First-principles data

When La on Hf's site next to a vacancy of O in HfZrO4 (space group Pc) (polar orthorhombic phase, Hf and Zr in alternate (001) planes, charge +2, spin 1/2, on the O site with 2 Hf and 1 Zr at a mean 2.11 Å, about C1 symmetry, nucleus: La with 8 O at 2.28 to 3.24 Å, part of the defect, 4.7 Å from the atom with the most spin) is calculated with r2SCAN on HSE06 geometries (remark: the defect's images may have set the spin's place; the isotropic part lacks core polarization), the isotropic ¹³⁹La hyperfine coupling a is 42.7 MHz and the axial ¹³⁹La hyperfine coupling b (A∥ = a + 2b) is 20.6 MHz.
We ran transition-state theory on HSE06-D3(BJ)//r2SCAN+rVV10 on the reaction CH3Cl(g) → CH3* + Cl* (dissociative adsorption; CH3 goes to the C atom and Cl to the Si atom) at two bonded surface atoms (bare Si and bare C) on otherwise hydrogen-terminated 4H-SiC(11-20) surface (A_cell = 1.07 nm²) (remark: r2SCAN+rVV10 missed its lab check on barriers; its electronic state is in doubt) and found that its log10 of the rate of crossing the barrier in s⁻¹ (from the gas at 1 Torr, per free site, 1100 °C) is 2.6, its log10 of the rate of crossing the barrier in s⁻¹ (from the gas at 1 Torr, per free site, 1350 °C) is 2.8, its log10 of the rate of crossing the barrier in s⁻¹ (from the gas at 1 Torr, per free site, 1600 °C) is 3.0, its log10 of the rate constant of crossing the barrier in s⁻¹ (from the adsorbed state, 1100 °C) is 10.3, its log10 of the rate constant of crossing the barrier in s⁻¹ (from the adsorbed state, 1350 °C) is 10.9 and its log10 of the rate constant of crossing the barrier in s⁻¹ (from the adsorbed state, 1600 °C) is 11.3.
We ran RPBE//r2SCAN+rVV10 on the reaction 1/2 F2(g) → F(surface) on clean Ru(10-10) surface after uptake of 4.4 F atoms/nm² (0.92 nm² slab cell) (remark: r2SCAN+rVV10 missed its lab check; its electronic state is in doubt; r2SCAN+rVV10's magnetism here may be an artefact) and found that its mean reaction energy (from zero up to this coverage) is -3.06 eV and its mean reaction energy (from 2.2 per nm² up to this coverage) is -3.04 eV.
We ran HSE06-D3(BJ)//r2SCAN+rVV10 on the reaction CCl4(g) → CCl3* + Cl* (dissociative adsorption; CCl3 goes to the As atom and Cl to the In atom) at a threefold atom at the trench's edge and the dimer atom that it bears (bare In and bare As) on clean InAs(001) β2(2×4) (in-plane supercell area 2.96 nm²) (remark: r2SCAN+rVV10 missed its lab check on barriers; its electronic state is in doubt) and found that its activation barrier (from the adsorbed state) is 0.78 eV, its transition-state energy (relative to the separated reactants) is 0.14 eV, its reverse barrier is 2.49 eV and its overall barrier (largest rise from any state to a later one) is 0.78 eV.
When Ge substituting for La in hexagonal La2O3 (space group P-3m1) (M_tot = 1 μ_B at q = -2, M_tot = 0 μ_B at q = -3) is calculated with HSE06 (remark: one charge is never the lowest (negative U); it has rearranged away from the named sites; such barriers missed their lab check, and real ones can be far lower), the classical capture barrier from the configuration-coordinate curves (electron capture at charge -2) is 0.00 eV and the Marcus capture barrier (electron capture at charge -2) is 0.01 eV.
We ran RPBE//r2SCAN+rVV10 on the removal of one surface atom as SiF(g) on Si0.5Ge0.5(100)-(2×1), initially with one H on each dimer atom, in which 0.8 H per nm² have been swapped for F (1.23 nm² slab cell) (remark: not checked against measurements; an upper bound; one random arrangement of the alloy) and found that its removal energy (at the easiest site found, with any ligands taken from the surface) is 4.57 eV.
We ran HSE06 on r2SCAN geometries on an O atom (bonded to 2 Ga and 1 Zn; 2.97 Å from the defect) at an O vacancy (charge +2; the missing O was bonded to 2 Ga and 1 Zn; nearest metals Zn at 2.2 Å, Ga at 2.9 Å, Ga at 3.4 Å, Ga at 3.4 Å and Zn at 3.4 Å) in Ga-Zn-O in the amorphous phase (Ga:Zn at. ratio 2:1) (remark: such values missed their lab check; a learned potential made the glass; includes a lasting rearrangement of the glass) and found that its quadrupole coupling C_Q of ¹⁷O is 4.80 MHz.
We ran HSE06 on C on Al's site next to Cl on O's site in α-Al2O3 (space group R-3c) (charge +1, spin 1/2, about C1 symmetry, nucleus: O with 1 C at 1.41 Å and 3 Al at 1.90 to 2.17 Å, 1.41 Å from the atom with the most spin) and found that its principal ¹⁷O hyperfine value (smallest in size) is -18.6 MHz, its principal ¹⁷O hyperfine value (middle in size) is -21.0 MHz, its principal ¹⁷O hyperfine value (largest in size) is -54.4 MHz and its core-polarization part of the isotropic ¹⁷O hyperfine coupling is 6.53 MHz.
We ran harmonic transition-state theory on optB88-vdW//rev-vdW-DF2 on CH2C(CH2)N* → CH2CN* + CH2* on the Ni/Si-terminated NiSi(111) surface with 2.6 preadsorbed Ni atoms/nm² (slab cell with a surface area of 1.16 nm²) (remark: the same calculation in rev-vdW-DF2 missed its lab check on clean surfaces' barriers; the barrier may be too low, as DFT didn't follow the whole path) and found that its log10 of the forward rate constant in s⁻¹ (200 °C) is -1.6, its log10 of the forward rate constant in s⁻¹ (300 °C) is 1.1, its log10 of the forward rate constant in s⁻¹ (400 °C) is 3.0 and its log10 of the backward rate constant in s⁻¹ (300 °C, per site at unit coverages) is 2.5.
When Ga-site-doped GaN (P63mc, [Hf]/([Hf]+[Ga]) = 6.25%, N_Hf = 2.7×10²¹ cm⁻³) (neutral dopants in a periodic supercell, undoped r2SCAN lattice parameters, without SOC) is calculated with LAK on r2SCAN geometries (remark: not checked against measurements), the number of free electrons per dopant is 1.
We ran LAK with a full core hole on r2SCAN geometries on an O atom (neighbours In at 2.09 Å (which has 5 O), Zn at 2.15 Å (4 O), Zn at 2.16 Å (5 O), In at 2.26 Å (6 O)) in non-crystalline In–Ga–Zn oxide with [In]:[Ga]:[Zn] = 5:1:6 (quenched, defect-free, sample ID 5, 1 eV broadening applied, energy calibrant: measured ZnO peak) (remark: not checked against measurements; a learned potential made the glass) and found that its peak cross-section of the O K-edge absorption (1st of 4 peaks) is 0.98 Mb, its peak cross-section of the O K-edge absorption (2nd of 4 peaks) is 0.68 Mb, its peak cross-section of the O K-edge absorption (3rd of 4 peaks) is 0.63 Mb and its peak cross-section of the O K-edge absorption (4th of 4 peaks) is 0.42 Mb.
We ran rev-vdW-DF2 on Rh(CH2CHCH2)(CO)2 adsorbed on the Rh(211) surface precovered with 11.2 × 10^14 H atoms/cm² (slab cell with a surface area of 1.07 nm²) (remark: this method missed its lab check on clean surfaces; it binds differently on the clean surface) and found that its change in adsorption energy from the clean surface (positive if weaker) is 0.96 eV.
We ran optB86b-vdW on r2SCAN geometries on Fe substituting for Nb in tetragonal Nb4N3 (space group I4/mmm) (lowest of the nonequivalent sites, elemental-reference or zero-vacancy-energy bounds for the rich limits, equilibrium with other compounds disregarded) (remark: not checked against measurements) and found that its solution energy (Nb-rich, Fe from bulk Fe) is 2.22 eV and its solution energy (N-rich, Fe from bulk Fe) is 0.20 eV.
When the Zn-F pair (Zn on Cu's site and F on Cu's site) in Cu (space group Fm-3m) (108-site supercell, 3.94 Å apart, on lattice sites 3.57 Å apart, sharing no host neighbours) is calculated with r2SCAN (remark: this method missed its lab check on indium's pairs in Cu and Ag), the binding energy (positive if they attract) is 0.009 eV.
We ran LC-ωPBE-D3(BJ)/SMD//B3LYP-D4 on the aqueous cleavage of the Si-P bond of SiH2(OH)-PH2 (a cluster model of phosphorus-doped silicon) by acid hydrolysis with H3O⁺ (adduct-free direct pathway, 1 M etchant, 3 added explicit waters) (remark: this method missed its lab check; no saddle was found, so a constrained structure stands in for it; probably too high, as the hydronium must stay beside the bond) and found that its Gibbs energy of the second transition state relative to the separated reactants (Si-O forms, Si-P breaks and H transfer, 25 °C) is 56.3 kJ/mol.
We ran r2SCAN on substitutional Sb complexed with substitutional Te in Si (M_tot = 1 μ_B at q = +2, M_tot = 0 μ_B at q = +1) (remark: it has rearranged away from the named sites; the pair isn't bound at some charges; such energies were too low in their lab check) and found that its vertical emission energy if radiative (electron capture at charge +2) is 0.49 eV and its vertical photoionization energy (hole release from charge +2) is 0.28 eV.
We ran binary-encounter-Bethe (BEB) theory on G0W0 levels//ωB97X-D3(BJ) on gaseous HfF2(NMe2)2 (name: bis(dimethylamido)difluorohafnium) (remark: not checked against measurements) and found that its total electron-impact ionization cross section at 70 eV is 23.0 Å², its total electron-impact ionization cross section at 100 eV is 22.8 Å², its total electron-impact ionization cross section at 200 eV is 18.8 Å², its total electron-impact ionization cross section at 500 eV is 11.3 Å² and its total electron-impact ionization cross section at 1000 eV is 6.95 Å².
When the reaction O-H* + O-Cu(dmap)* → (O)2Cu* + Hdmap (later ligand exchange; following O-H* + Cu(dmap)2 → O-Cu(dmap)* + Hdmap; the grafted Cu is bonded to one O of the surface; dmap = 1-dimethylamino-2-propoxo) on amorphous SiO2 with 4.1 OH per nm² (1.45 nm² cell) is calculated with rev-vdW-DF2//r2SCAN+rVV10 (remark: not checked against measurements; may be largely strain; one patch of a glass that a learned potential made), the reaction energy (to the separated products) is 2.45 eV, the reaction energy (to the adsorbed products, before desorption) is -0.01 eV and the desorption energy of the gaseous product is 2.47 eV.
When the aqueous oxidation of the Ge-Si bond of GeH(SiH3)(OH)-SiH3 (a cluster model of SiGe) by H2O2 with HF (3 further explicit waters, etchant at 1 mol/L, its parts already together, an alternative to the lowest path found, multistep oxidation) is calculated with ωB97M-V/C-PCM//B3LYP-D4 (remark: this method missed its lab check; ωB97M-V's barriers for Ge and SiGe are far above those from measured etch rates), the Gibbs energy barrier at 25 °C (largest rise from the reactants or any minimum reached first) is 77.1 kJ/mol.
We ran PBE0-D4//rev-vdW-DF2 on solid Fe(C11H19Si)2 (C11H19Si has SMILES CC1(C)C=C[C-]([Si](C)(C)C)C=C1) (molecular solid crystallizing in P21/c, primitive cell containing 8 formula units) (remark: the same calculation in rev-vdW-DF2 missed its lab check on differences between like compounds) and found that its static sublimation energy (no vibrations) is 106.6 kJ/mol, its sublimation enthalpy at 298 K (estimated as the static energy minus 2RT) is 101.6 kJ/mol and its D4 dispersion part of the static sublimation energy is 131.8 kJ/mol.
We ran r2SCAN on an O atom (bonded to 4 Zn; 3.24 Å from the defect) at interstitial H (charge -1; as H on metal; nearest metals Zn at 1.7 Å, Zn at 1.8 Å, Zn at 2.2 Å, Zn at 2.7 Å and Zn at 2.7 Å) in amorphous In-Zn oxide (In:Zn = 1:5) (remark: not checked against measurements; a learned potential made the glass; usually not the lowest form at this charge; without the cell's charged background, about 0.2 eV higher per unit of positive charge; with the core hole its sign may differ) and found that its initial-state O 1s binding-energy shift (relative to its element's mean in the defect-free film) is -0.30 eV and its initial-state O 1s binding-energy shift (relative to the same atom without the defect) is -0.14 eV.
We ran PW6B95-D3(BJ)//ωB97X-D3(BJ) on the gas-phase proton-transfer reaction AlHCl2 + H2 → AlH2Cl + HCl (remark: the same calculation in ωB97M-V missed its lab check on activation energies; the saddle lies below the separated products) and found that its activation enthalpy at 298 K (from separated reactants, singlet path) is 135.3 kJ/mol.
When Re substituting for Ga in monoclinic Ga2O3 (charge +2, spin 1, on the Ga site with 6 O at a mean 2.00 Å, about C1 symmetry, nucleus: O with 2 Ga at 1.87 to 2.01 Å and 1 Re at 1.98 Å, 1.98 Å from the atom with the most spin) is calculated with r2SCAN on HSE06 geometries (remark: in a test radical the isotropic part was over 25% off the all-electron value), the isotropic ¹⁷O hyperfine coupling a is -11.2 MHz and the axial ¹⁷O hyperfine coupling b (A∥ = a + 2b) is -6.14 MHz.
When an O vacancy with added 2 H near the interface of Si4O5N2 on Si(001) (0.6 Å into the amorphous Si4O5N2 from interface 1) is calculated with r2SCAN (remark: one site in one model; not checked against measurements), the passivation reaction energy (negative if exothermic) exchanging atoms with H2 molecules (Fermi level at mid-gap of Si) is -1.68 eV.